Calculated properties

Formula	System	Functional	Length of the shortest aluminum–ruthenium bond [Å]	d_max(Al–Ru) [Å]	Minimum Al–Al bond length [Å]	Largest bond length d(Al–Al) [Å]	Al–O(ads) bond length [Å]
bare RuAl(110)	surface Al atom (bonded to 6 Ru and 2 Al, and to O of the adsorbate; 0.1 Å above the adsorbate-free surface's top heavy atom) beside intact adsorbed Ti(OMe)4, coverage 1.00 per nm²	r²SCAN+rVV10	2.57	2.66	3.00	3.01	1.90